Calculated properties

Sn2S3Se in P21/m
functional: LDA+SOC
remark: doubtful: it includes the strain energy of another functional's geometry
energy per atom referenced to the P2/m atomic arrangement: -1.328 meV atom⁻¹

triclinic ordered W0.75Mo0.25 in P-1
functional: EAM (force field)
energy per atom referenced to the P2/m atomic arrangement: 1.581 meV atom⁻¹

trigonal NaLi2F3 in P-3m1
functional: LAK
remark: doubtful: it includes the strain energy of another functional's geometry
energy per atom referenced to the P2/m atomic arrangement: -23.30 meV atom⁻¹

TaNbW2 in Pm
functional: PET-OMat-S (machine-learned potential)
energy per atom referenced to the P2/m atomic arrangement: -0.091 meV atom⁻¹

orthorhombic ScInAl2N4 in Cmmm
functional: rev-vdW-DF2
remark: doubtful: it includes the strain energy of another functional's geometry
energy per atom referenced to the P2/m atomic arrangement: 121.8 meV atom⁻¹

monoclinic HfZr2N3 in P2_1/m
functional: LDA
remark: doubtful: it includes the strain energy of another functional's geometry
energy per atom referenced to the P2/m atomic arrangement: -2.990 meV atom⁻¹

trigonal MgZn2O3 in P-3m1
functional: HSEsol
remark: doubtful: it includes the strain energy of another functional's geometry
energy per atom referenced to the P2/m atomic arrangement: 1.906 meV atom⁻¹

orthorhombic TaNbO5 in Amm2
functional: GGA-PBE
remark: doubtful: it includes the strain energy of another functional's geometry
energy per atom referenced to the P2/m atomic arrangement: -1.846 meV atom⁻¹

monoclinic BiSbTe3 in Cm
functional: HSE
remark: doubtful: it includes the strain energy of another functional's geometry
energy per atom referenced to the P2/m atomic arrangement: 1.440 meV atom⁻¹

monoclinic HfTa2C3 in C2/m
functional: LAK
remark: doubtful: it includes the strain energy of another functional's geometry
energy per atom referenced to the P2/m atomic arrangement: -10.32 meV atom⁻¹

monoclinic ordered PtS0.5Se1.5 in P2_1/m
functional: LAK
remark: doubtful: it includes the strain energy of another functional's geometry
energy per atom referenced to the P2/m atomic arrangement: -1.691 meV atom⁻¹

monoclinic ordered W0.25Mo0.75 in C2/m, R-3m ordered phase
functional: EAM (force field)
energy per atom referenced to the P2/m atomic arrangement: 0.382 meV atom⁻¹

rhombohedral PbSnSSe in R3m
functional: HSE03
remark: doubtful: it includes the strain energy of another functional's geometry
energy per atom referenced to the P2/m atomic arrangement: -10.42 meV atom⁻¹

monoclinic ZrPtS4 in P2/c
functional: PBE+D3(BJ)
energy per atom referenced to the P2/m atomic arrangement: -10.41 meV atom⁻¹

monoclinic Hf2VN3 in C2/m
functional: TPSS
remark: doubtful: it includes the strain energy of another functional's geometry
energy per atom referenced to the P2/m atomic arrangement: 23.61 meV atom⁻¹

orthorhombic Pb2SnSe3 in Cmcm
functional: r²SCAN0
remark: doubtful: it includes the strain energy of another functional's geometry
energy per atom referenced to the P2/m atomic arrangement: -0.556 meV atom⁻¹

orthorhombic Sc2AlInN4 in Imma, ordering with Imma symmetry, 46% of pairs unlike
functional: GGA-PBEsol
energy per atom referenced to the P2/m atomic arrangement: 3.668 meV atom⁻¹

Hf2TaNbC4 in Imma, Imma order with 46% unlike pairs
functional: PET-MAD-S 1.6 (machine-learned potential)
energy per atom referenced to the P2/m atomic arrangement: 0.177 meV atom⁻¹

tetragonal EuSrO2 in P4/mmm
functional: r²SCAN
remark: doubtful: it includes the strain energy of another functional's geometry
energy per atom referenced to the P2/m atomic arrangement: 2.145 meV atom⁻¹